Computed values

At the ωB97M-V/SMD//B3LYP-D4 level, the aqueous oxidation of the Si-Si bond of Si(OH)3-SiH2PH2 (a cluster model of phosphorus-doped silicon) by H2O2 (3 further explicit waters, etchant at 1 mol/L, an alternative to the lowest path found, multistep oxidation) (remark: this method missed its lab check) shows a Gibbs energy barrier at 25 °C (largest rise from the reactants or any minimum reached first) of 108.3 kJ/mol.
According to LC-ωPBE-D3(BJ)/SMD//B3LYP-D4, the aqueous cleavage of the Si-Br bond of Si(SiH3)3-Br (a cluster model of silicon after a halogen's etch) by HO2⁻ (keeping its O-O bond) (3 additional explicit water molecules, 1 M etchant, associative pathway, not the lowest path found) (remark: this method missed its lab check; rough, as a constrained structure stands in for a saddle) has a Gibbs energy barrier at 25 °C (largest rise from the reactants or any minimum reached first) of 24.5 kJ/mol.
At the PBE0-D3(BJ)/SMD//B3LYP-D4 level, water attack on GeH3-OH with Ge–O bond rupture under aqueous conditions (microsolvated by 3 additional waters, in pure water, associative channel) (remark: this method missed its lab check) shows a Gibbs energy barrier at 25 °C (largest rise from the reactants or any minimum reached first) of 91.6 kJ/mol and a log10 of the Eyring rate per bond in s⁻¹ (25 °C, in pure water) of -3.3.
According to LC-ωPBE-D3(BJ)/SMD//B3LYP-D4, Ge-Si bond breaking by H2O, with assistance from H3PO4, in the water-solvated GeH(SiH3)(OH)-SiH3 cluster model of SiGe (3 further explicit H2O molecules, [etchant] 1 M, other than the lowest path found, dissociative pathway) (remark: this method missed its lab check; ωB97M-V's barriers for Ge and SiGe are far above those from measured etch rates) has a Gibbs energy barrier at 25 °C (largest rise from the reactants or any minimum reached first) of 191.5 kJ/mol.
At the ωB97M-V/SMD//B3LYP-D4 level, the aqueous cleavage of the Ge-Si bond of Ge(SiH3)(OH)2-SiH3 (a cluster model of SiGe) by water (4 further explicit waters, in pure water, an alternative to the lowest path found, direct path with no adduct) (remark: this method missed its lab check; ωB97M-V's barriers for Ge and SiGe are far above those from measured etch rates) shows a Gibbs energy barrier at 25 °C (largest rise from the reactants or any minimum reached first) of 157.3 kJ/mol.
According to r2SCAN-D4/SMD//B3LYP-D4, Si-O bond scission in Si(CH3)(OH)2-OSi(OH)3 (low-k SiCOH cluster model) by aqueous OH⁻ in the presence of N(CH3)4⁺ (microsolvated by 3 additional H2O, c(preassociated etchant) = 1 mol/L, associative path) (remark: this method missed its lab check) has a Gibbs energy barrier at 25 °C (largest rise from the reactants or any minimum reached first) of 74.1 kJ/mol and a log10 of the Eyring rate per bond in s⁻¹ (25 °C, 1 mol/L of preassociated etchant) of -0.2.
According to ωB97M-V/SMD//B3LYP-D4, the aqueous cleavage of the Si-O bond of Si(CH3)2-O in the ring Si(CH3)2O(SiH2O)3 (a cluster model of a low-k organosilicate) by acid hydrolysis with H3O⁺ (explicit solvation by 3 further H2O, 1 mol dm⁻³ etchant, direct mechanism involving no adduct, as an alternative to the lowest route found) (remark: this method missed its lab check; probably too high, as the hydronium must stay beside the bond) has a Gibbs energy barrier at 25 °C (largest rise from the reactants or any minimum reached first) of 102.7 kJ/mol.
According to ωB97M-V/SMD//B3LYP-D4, aqueous-phase scission of the yttrium–oxygen bond in Y(OH)2(H2O)-OY(OH)2(H2O) (a molecular model for Y2O3) by H2O2 (whose oxygen–oxygen bond stays intact) (3 additional explicit H₂O, etchant at 1 mol L⁻¹, path starting with binding of the new group at the metal center) (remark: this method missed its lab check; the metal has fewer neighbors than in many solids, so may react far more easily than its film; the metal may hold too few waters; ωB97M-V's barriers on metals are below measured ones; forms with a further bridge, which can be much lower, were left out) has a Gibbs energy barrier at 25 °C (largest rise from the reactants or any minimum reached first, even off the path) of 48.3 kJ/mol and a log10 of the Eyring rate per bond in s⁻¹ (25 °C, 1 mol/L of etchant) of 4.3.
At the ωB97M-V/C-PCM//B3LYP-D4 level, the aqueous cleavage of the Si-O bond of Si(NH2)3-OSiH3 (a cluster model of silicon oxynitride) by F⁻ with NH4⁺ (3 further explicit waters, etchant at 1 mol/L, its parts already together, associative path) (remark: this method missed its lab check; probably overstates the barrier, as another protonated group would leave first) shows a Gibbs energy barrier at 25 °C (largest rise from the reactants or any minimum reached first, even off the path) of 75.5 kJ/mol and a log10 of the Eyring rate per bond in s⁻¹ (25 °C, 1 mol/L of preassociated etchant) of -0.4.
At the r2SCAN-D4/SMD//B3LYP-D4 level, aqueous Si-Cl bond hydrolysis in the halogen-etched Si model cluster Si(SiH3)3-Cl (+6 explicit H2O, pure H2O, direct, no adduct) (remark: this method missed its lab check) shows a Gibbs energy barrier at 25 °C (largest rise from the reactants or any minimum reached first) of 33.9 kJ/mol and a log10 of the Eyring rate per bond in s⁻¹ (25 °C, in pure water) of 6.9.
According to r2SCAN-D4/SMD//B3LYP-D4, Si–Si oxidation in SiF3–SiH(SiH3)2 (Si cluster model) by CH3COOOH(aq) (3 more waters included explicitly, 1 mol dm⁻³ etchant, oxidation proceeds stepwise) (remark: this method missed its lab check) has a Gibbs energy barrier at 25 °C (largest rise from the reactants or any minimum reached first) of 24.9 kJ/mol and a log10 of the Eyring rate per bond in s⁻¹ (25 °C, 1 mol/L of etchant) of 8.4.
According to ωB97M-V/C-PCM//B3LYP-D4, Si-H cleavage, Si(GeH3)3-H cluster for SiGe, OH⁻ with N(CH3)4⁺, aqueous (microsolvated by 3 additional H2O, c(preassociated etchant) = 1 mol/L, associative path) (remark: this method missed its lab check) has a Gibbs energy barrier at 25 °C (largest rise from the reactants or any minimum reached first) of 85.5 kJ/mol and a log10 of the Eyring rate per bond in s⁻¹ (25 °C, 1 mol/L of preassociated etchant) of -2.2.
At the LC-ωPBE-D3(BJ)/SMD//B3LYP-D4 level, aqueous Si–O bond cleavage by H2O, assisted by H3PO4, in the low-k organosilicate model cluster Si(CH3)3-OH (microsolvated by 3 extra waters, 1 mol/L etchant, associative route) (remark: this method missed its lab check) shows a Gibbs energy barrier at 25 °C (largest rise from the reactants or any minimum reached first) of 78.4 kJ/mol and a log10 of the Eyring rate per bond in s⁻¹ (25 °C, 1 mol/L of etchant) of -0.9.
At the ωB97M-V/SMD//B3LYP-D4 level, the aqueous cleavage of the Si-O bond of SiH3-OH by water (3 further explicit waters, in pure water, an alternative to the lowest path found, direct path with no adduct) (remark: this method missed its lab check) shows a Gibbs energy barrier at 25 °C (largest rise from the reactants or any minimum reached first) of 96.7 kJ/mol.
According to ωB97M-V/C-PCM//B3LYP-D4, the aqueous cleavage of the Si-Si bond of SiF2-Si on an edge of a ten-atom silicon cage capped with H, as on a (100) face (a cluster model of silicon), by water (helped by H3PO4) (microsolvated by 3 extra waters, 1 mol/L etchant, associative route) (remark: this method missed its lab check) has a Gibbs energy barrier at 25 °C (largest rise from the reactants or any minimum reached first) of 98.2 kJ/mol and a log10 of the Eyring rate per bond in s⁻¹ (25 °C, 1 mol/L of etchant) of -4.4.
At the PBE0-D3(BJ)/SMD//B3LYP-D4 level, H3PO4-mediated Si–N bond cleavage in the SiF3-NHSiH3 cluster model of SiN_x in water (with 1 more explicit water and 1 M etchant, adduct-forming associative path) (remark: this method missed its lab check; ωB97M-V's Si-N barriers are far below those from measured etch rates) shows a Gibbs energy barrier at 25 °C (largest rise from the reactants or any minimum reached first) of 48.2 kJ/mol and a log10 of the Eyring rate per bond in s⁻¹ (25 °C, 1 mol/L of etchant) of 4.3.
At the PBE0-D3(BJ)/SMD//B3LYP-D4 level, aq. H2O2 oxidation of In(OH)2(H2O)-PH2 (In-P bond, InP cluster model) (pathway other than the lowest located, oxidation via two or more elementary steps, 2 additional waters treated explicitly, 1 molar etchant) (remark: this method missed its lab check; the metal has fewer neighbors than in many solids, so may react far more easily than its film; the metal may hold too few waters; ωB97M-V's barriers on metals are below measured ones) shows a Gibbs energy barrier at 25 °C (largest rise from the reactants or any minimum reached first) of 122.4 kJ/mol.
According to ωB97M-V/SMD//B3LYP-D4, the breaking of the Ti-O bond in a cluster model of TiO2, Ti(OH)F2-OTi(OH)3, on reaction with HF2⁻ in the aqueous phase (3 additional explicit H₂O, etchant at 1 mol L⁻¹, path starting with binding of the new group at the metal center) (remark: this method missed its lab check; the metal has fewer neighbors than in many solids, so may react far more easily than its film; the metal may hold too few waters; ωB97M-V's barriers on metals are below measured ones; forms with a further bridge, which can be much lower, were left out) has a Gibbs energy barrier at 25 °C (largest rise from the reactants or any minimum reached first) of 65.3 kJ/mol and a log10 of the Eyring rate per bond in s⁻¹ (25 °C, 1 mol/L of etchant) of 1.4.
At the r2SCAN-D4/SMD//B3LYP-D4 level, the aqueous cleavage of the Si-O bond of Si(OSiH3)2(OCH3)-OSiH3 (a cluster model of SiO2) by H3PO4 (3 further explicit waters, etchant at 1 mol/L, associative path) (remark: this method missed its lab check; a lower path may exist) shows a Gibbs energy barrier at 25 °C (largest rise from the reactants or any minimum reached first) of 73.0 kJ/mol and a log10 of the Eyring rate per bond in s⁻¹ (25 °C, 1 mol/L of etchant) of 0.0.
According to ωB97M-V/SMD//B3LYP-D4, the breaking of the Ta-O bond in a cluster model of Ta2O5, TaO(OH)2-OTaO(OH)2, on reaction with OH⁻ in the aqueous phase (hydrolysis in 1 M etchant with 2 extra explicit solvent waters) (remark: this method missed its lab check; rough, as its top isn't a saddle; the metal has fewer neighbors than in many solids, so may react far more easily than its film; the metal may hold too few waters; ωB97M-V's barriers on metals are below measured ones; forms with a further bridge, which can be much lower, were left out) has a Gibbs energy barrier at 25 °C (largest rise from the reactants or any minimum reached first) of 50.0 kJ/mol and a log10 of the Eyring rate per bond in s⁻¹ (25 °C, 1 mol/L of etchant) of 4.0.
At the LC-ωPBE-D3(BJ)/SMD//B3LYP-D4 level, the aqueous cleavage of the Si-Si bond of SiH2F-SiH3 (a cluster model of silicon) by HF with H3O⁺ (3 further explicit waters, etchant at 1 mol/L, its parts already together, associative path) (remark: this method missed its lab check) shows a Gibbs energy barrier at 25 °C (largest rise from the reactants or any minimum reached first) of 133.2 kJ/mol and a log10 of the Eyring rate per bond in s⁻¹ (25 °C, 1 mol/L of preassociated etchant) of -10.5.
According to PBE0-D3(BJ)/SMD//B3LYP-D4, the aqueous cleavage of the Si-N bond of SiH(OH)2-NHSiH3 (a cluster model of silicon nitride) by H2PO4⁻ (3 further explicit waters, etchant at 1 mol/L, an alternative to the lowest path found, associative path) (remark: this method missed its lab check; rough, as a constrained structure stands in for a saddle; ωB97M-V's Si-N barriers are far below those from measured etch rates) has a Gibbs energy barrier at 25 °C (largest rise from the reactants or any minimum reached first) of 63.1 kJ/mol.
According to ωB97M-V/C-PCM//B3LYP-D4, the breaking of the In-P bond in a cluster model of InP, In(OH)2(H2O)-PH2, on reaction with OH⁻ in the aqueous phase (6 additional explicit waters, 1 M etchant, alternative (not the lowest) path, hydrolysis) (remark: this method missed its lab check; the metal has fewer neighbors than in many solids, so may react far more easily than its film; the metal may hold too few waters; ωB97M-V's barriers on metals are below measured ones) has a Gibbs energy barrier at 25 °C (largest rise from the reactants or any minimum reached first) of 118.0 kJ/mol.
According to ωB97M-V/SMD//B3LYP-D4, V–O bond cleavage in VO(OH)2-OVO(OH)2 (a cluster model of V2O5) by HF in aqueous solution (3 additional explicit H₂O, etchant at 1 mol L⁻¹, path starting with binding of the new group at the metal center) (remark: this method missed its lab check; the metal has fewer neighbors than in many solids, so may react far more easily than its film; the metal may hold too few waters; ωB97M-V's barriers on metals are below measured ones; forms with a further bridge, which can be much lower, were left out) has a Gibbs energy barrier at 25 °C (largest rise from the reactants or any minimum reached first) of 43.8 kJ/mol and a log10 of the Eyring rate per bond in s⁻¹ (25 °C, 1 mol/L of etchant) of 5.1.
According to PBE0-D3(BJ)/SMD//B3LYP-D4, the breaking of the Si-O bond in a cluster model of SiO2, SiF3-OSi(OH)3, on reaction with OH⁻ in the aqueous phase (microsolvated by 2 extra waters, 1 mol/L etchant, associative route) (remark: this method missed its lab check) has a Gibbs energy barrier at 25 °C (largest rise from the reactants or any minimum reached first) of 73.7 kJ/mol and a log10 of the Eyring rate per bond in s⁻¹ (25 °C, 1 mol/L of etchant) of -0.1.
At the ωB97M-V/SMD//B3LYP-D4 level, the aqueous cleavage of the Si-Si bond of SiH2-Si on an edge of a ten-atom silicon cage capped with H, as on a (100) face (a cluster model of silicon), by HF2⁻ with NH4⁺ (microsolvated by 3 additional H2O, c(preassociated etchant) = 1 mol/L, associative path) (remark: this method missed its lab check; rough, as its top isn't a saddle; B3LYP-D4 and ωB97M-V disagree, so the saddle may be misplaced) shows a Gibbs energy barrier at 25 °C (largest rise from the reactants or any minimum reached first) of 100.8 kJ/mol and a log10 of the Eyring rate per bond in s⁻¹ (25 °C, 1 mol/L of preassociated etchant) of -4.9.
According to ωB97M-V/SMD//B3LYP-D4, aqueous Si–N cleavage of the SiF3-NHSiF3 cluster model of SiN_x with water as the reactant and H3PO4 as the promoter (3 additional explicit water molecules, 1 M etchant, associative pathway, not the lowest path found) (remark: this method missed its lab check; rough, as a constrained structure stands in for a saddle; ωB97M-V's Si-N barriers are far below those from measured etch rates) has a Gibbs energy barrier at 25 °C (largest rise from the reactants or any minimum reached first) of 38.1 kJ/mol.
According to ωB97M-V/C-PCM//B3LYP-D4, aqueous-phase scission of the tin–oxygen bond in Sn(OH)-OSnOH (a molecular model for SnO) by H2O2 (whose oxygen–oxygen bond stays intact) (3 further explicit waters, etchant at 1 mol/L, a second alternative to the lowest path found, a path on which the metal first binds the new group) (remark: this method missed its lab check; the metal has fewer neighbors than in many solids, so may react far more easily than its film; the metal may hold too few waters; ωB97M-V's barriers on metals are below measured ones; forms with a further bridge, which can be much lower, were left out) has a Gibbs energy barrier at 25 °C (largest rise from the reactants or any minimum reached first) of 42.2 kJ/mol.
According to LC-ωPBE-D3(BJ)/SMD//B3LYP-D4, the aqueous cleavage of the Si-O bond of Si(OH)-O at a bridgehead of the cage Si(OSiH2O)3SiH (a cluster model of SiO2) by water (microsolvated by 3 additional waters, in pure water, associative channel, not the lowest located) (remark: this method missed its lab check; rough, as a constrained structure stands in for a saddle) has a Gibbs energy barrier at 25 °C (largest rise from the reactants or any minimum reached first) of 93.8 kJ/mol.
According to ωB97M-V/C-PCM//B3LYP-D4, the Si-C bond-breaking step in the aqueous etch of Si(OH)F2-CH3 (low-k organosilicate glass cluster model) by two HF (3 additional explicit waters, 1 M preassociated etchant, second alternative path, associative mechanism) (remark: this method missed its lab check) has a Gibbs energy barrier at 25 °C (largest rise from the reactants or any minimum reached first) of 159.6 kJ/mol.
At the LC-ωPBE-D3(BJ)/SMD//B3LYP-D4 level, the aqueous cleavage of the Sn-O bond of Sn(OH)3-OSn(OH)2CH3 (a cluster model of a tin-oxo resist) by HF with H3O⁺ (with 3 extra explicit solvent waters and 1 molar etchant (already assembled), an alternative to the lowest-lying pathway found, new ligand first attaches to the metal center) (remark: this method missed its lab check; the metal has fewer neighbors than in many solids, so may react far more easily than its film; the metal may hold too few waters; ωB97M-V's barriers on metals are below measured ones; forms with a further bridge, which can be much lower, were left out) shows a Gibbs energy barrier at 25 °C (largest rise from the reactants or any minimum reached first) of 46.3 kJ/mol.
According to ωB97M-V/C-PCM//B3LYP-D4, the solution-phase oxidation by ClO⁻ of the Si–Ge linkage in Si(GeH3)3–GeH3 (a cluster mimicking SiGe, with water as solvent) (one-step oxidation, [etchant] = 1 M, 3 extra explicit H2O) (remark: this method missed its lab check; only the oxidant's O transfer was searched, and its Cl transfer may be much faster; ωB97M-V's barriers for Ge and SiGe are far above those from measured etch rates) has a Gibbs energy barrier at 25 °C (largest rise from the reactants or any minimum reached first) of 67.2 kJ/mol and a log10 of the Eyring rate per bond in s⁻¹ (25 °C, 1 mol/L of etchant) of 1.0.